Calculated properties

crystal & space group & method & sizes of spin moments (with spin-orbit coupling, Mn) [μB] & net spin moment (with spin-orbit coupling) [μB per formula unit] \\
\hline
MnSc3Se8Tl4 & R-3m & r2SCAN+rVV10 & 4.18 & 4.40 \\